compound, symmetry, system, functional, remark, result
Ba3SrZr2O8, "Amm2, No. 38", +3% uniaxial strain along [001], WC, doubtful, electron band mass 0.53 m_e
Ni6BSi2, "P-62m, No. 189", -, GGA-PBE, -, heat of formation -0.48 eV/atom
FeCo3Ni8O16, "R3m, No. 160", -, PBE+U, -, max. atomic spin moment m_s 4.190 μB
Sc5Co4Si6, "Immm, No. 71", -, GGA-PBE, -, max. atomic spin moment m_s 0.000 μB
Si2GeSn, "R3m, No. 160", +0.8% uniaxial strain along [1-100], GGA-PBEsol, -, lowest optical-branch frequency at the BZ center (negative for an imaginary mode) 58.35 cm-1
BiSb, R3m, -, PBE+D3, doubtful: the gap is so narrow that the bands may be crossed or inverted, theoretical lowest direct band-gap energy E_dir 0.351 eV
delta′-NbN, -, +1% uniaxial strain along [0001], optB88-vdW, without LO-TO splitting, highest-frequency Γ mode without LO–TO splitting 663 cm-1
BiSbTe3, "R3m, No. 160", -, PBE+D3(BJ), -, volume per atom 32.5 Å³/atom